{"formula": "Pd₆Ag₅Sn", "sg": "No. 10", "case": "neutral point defect Pd_Ag (next to 4 Ag and 8 Pd), supercell size: 24 atoms, reference: pure elements", "xc": "PET-OMat-S (machine-learned potential)", "E_f [eV]": 0.21}
{"formula": "MgZr2Al", "sg": "P4/mmm", "xc": "GGA-PBEsol", "N(E) within ~0.4 eV of EF [states/eV per atom]": 0.753}